When the aqueous HF + Sn(OH)3(OIn(OH)2(H2O)) reaction that gives In(OH)3(H2O) + SnF(OH)3 (non-ionized species at 1 mol·L⁻¹ in pure water, solvent not modeled explicitly) is calculated with r²SCAN-D4/SMD//B3LYP-D4 (remark: checked against only a few measurements; the continuum hydrates HF too weakly), the Gibbs energy of reaction at 25 °C is -24.6 kJ/mol.